Simulation summary

compound & system & theory & ¹¹B quadrupolar coupling constant CQ [MHz] & spin density integrated over the atom's Voronoi cell [electrons] \\
\hline
hexagonal BN & Mg_B–Hᵢ center, at the measured lattice, charge +1, spin 1/2, about C1 symmetry, nucleus: B with 3 N at 1.44 to 1.45 Å, 1.44 Å from the atom with the most spin & r2SCAN on HSE06 geometries & 3.69 & 0.002 \\